DFT results

Formula  Space group  Case  Functional  net magnetization [μB/atom]
Nb$_{2}$MnAu$_{9}$  P4/mmm  -  optB86b-vdW  0.36
LuCoGaO$_{4}$  Cm  at 3 GPa  r2SCAN+rVV10  0.00
TbCo₄Au  F-43m, no. 216  -  PBEsol+SOC  1.90
Rb$_{3}$OsSe$_{4}$  I4/mmm  -  SCAN+rVV10  0.17